| compound | symmetry | method | remark | ΔE_mix vs. R-3c CsSnBr3 and R-3c RbSnBr3 [meV atom⁻¹] |
|---|---|---|---|---|
| rhombohedral Sn2RbCsBr6 | R32 | PET-OMAD-S (machine-learned potential) | doubtful: the cell and its end members may not have kept one structure | 1.068 |